Calculations on the Ta-Pd compound TaPd2 (Cmcm) with r²SCAN (remark: doubtful: this method may have relaxed the cell to another structure than the given one) yield a density of states within about 0.4 eV of the Fermi energy of 0.470 states/eV per atom.
Calculations on ordered Mg0.5Zn0.5S0.5Se0.5 (Pmm2) (at 0.5 gigapascals) with r²SCAN yield a V/N of 22.5 Å³/atom.